Calculated properties

We ran r2SCAN meta-GGA on Hf3Ni2Ge3 in Cmcm and found that its magnetic moment is 0.0 μ_B/atom.
When Ta24Os5Ir3(312) in Im-3 is calculated with DFT (PBEsol), the surface formation energy is 3.3 J/m².
We ran r2SCAN meta-GGA on Mg5RhPd5Bi in Pmmm and found that its volume per atom is 16 A^3/atom.
When SrLaScSiO6 in R3 is calculated with r2SCAN meta-GGA, the ρ is 5.73 g/cm3, the E_hull (compound itself excluded from the hull) is 82 meV/atom and the E_coh per atom is 6.64 eV/atom.
We ran r2SCAN meta-GGA on Hf3Ti3N5 in Cm and found that its ρ is 9.82 g/cm3, its E_hull (compound itself excluded from the hull) is 55 meV/atom, its E_coh per atom is 6.95 eV/atom and its density of states at the Fermi energy is 0.44 per eV per atom.
We ran r2SCAN meta-GGA on BaBi2O6 in P-31m and found that its magnetic moment is 0.0 μ_B/atom.
When CsCuThTe3 in Cmcm is calculated with r2SCAN meta-GGA, the ρ is 6.03 g/cm3 and the E_coh per atom is 4.10 eV/atom.
When SrGaSbO in P63mc is calculated with HSE06 hybrid DFT, the calculated smallest direct band-gap energy E_g,dir is 2.08 eV and the calculated band gap including spin-orbit coupling is 1.45 eV.